Simulation summary

a single Ir adatom on Ir(111) with Cr in a quarter of its top layer by RPBE (remark: the same calculation in r2SCAN+rVV10 missed its lab check on metal adatoms; the added element's arrangement is assumed) => adsorption energy relative to the free atom (negative = bound) -5.176 eV
isolated Ta adatom on clean β-Mo₂N(001) by RPBE (remark: the same calculation in r2SCAN+rVV10 missed its lab check on metal adatoms; the adatom is metastable, as it's lower once it enters or rearranges the surface) => adsorption energy relative to the free atom (negative = bound) -5.393 eV
isolated Si adatom on graphene by rev-vdW-DF2 (remark: not checked against measurements) => adsorption energy relative to the free atom (negative = bound) -0.674 eV
single adatom of W on a one-layer-thick WS₂ sheet by r2SCAN+rVV10 (remark: this method missed its lab check on metal adatoms; the adatom is metastable, as it's lower once it enters or rearranges the surface) => adsorption energy relative to the free atom (negative = bound) -1.421 eV
a single Cu adatom on two layers of pseudomorphic Pd on W(110) by GGA-PBEsol (remark: the same calculation in r2SCAN+rVV10 missed its lab check on metal adatoms; the added element's arrangement is assumed) => adsorption energy relative to the free atom (negative = bound) -3.588 eV
single Cu atom adsorbed on clean WC(0001) with W as the outermost layer by rev-vdW-DF2 (remark: the same calculation in r2SCAN+rVV10 missed its lab check on metal adatoms) => adsorption energy relative to the free atom (negative = bound) -3.391 eV
adsorbed W monomer on Si(100)-(2×1) with one Cl at each end of every surface dimer by GGA-PBEsol (remark: the same calculation in r2SCAN+rVV10 missed its lab check on metal adatoms; the adatom is metastable, as it's lower once it enters or rearranges the surface; it lies within the top layers, so is no ordinary adatom) => adsorption energy relative to the free atom (negative = bound) -5.030 eV
isolated Mo adatom on Mo(110) with 0.25 ML of Cr substituted into the surface layer by RPBE (remark: the same calculation in r2SCAN+rVV10 missed its lab check on metal adatoms; the added element's arrangement is assumed) => adsorption energy relative to the free atom (negative = bound) -4.926 eV